Computed values

| crystal | symmetry | functional | n$_o$(589 nm) | index of refraction along c at a wavelength of 589 nm |
|---|---|---|---|---|
| RbMg$_4$BiSb$_2$ | P4/mmm | r2SCAN+rVV10 shifted to the HSE06 gap | 3.62 | 3.69 |